Simulation summary

Mg1 O2 Zn1 (P3m1, No. 156), (10-10)-plane biaxial strain: -3% by vdW-DF-cx => orientationally averaged effective hole mass (harmonic average) 1.222 mₑ, E_strain 20.14 meV/atom, average in-plane normal stress (+ tensile, − compressive) -11.39 GPa
InGaO3 (R32), -2.25% biaxial strain in the (0001) plane by PBE+D3(BJ) (remark: doubtful) => orientationally averaged effective hole mass (harmonic average) 2.251 mₑ